DFT results

- B2 TiCu, P4/mmm before relaxation: BLYP (remark: doubtful: it includes the strain energy of another functional's geometry) relative total energy (P-6m2 phase taken as zero) -124.7 meV atom⁻¹
- Sr3MgNb2O9 (P-3m1), +1% uniaxial deformation along [11-20]: WC directionally averaged hole effective mass (harmonic mean) 1.241 m0